Calculated properties

crystal	space group	case	theory	result
BaGa2Ge2	P-3m1	Cu substituting for Ge, 8.33% Cu	BEEF-vdW	N(E) within ~0.4 eV of E_F 0.299 states/eV per atom
Au2Ti	I4/mmm	(1 0 1) surface plane, 12.7 Å thick film	HSE06	calculated E_g 0.0 eV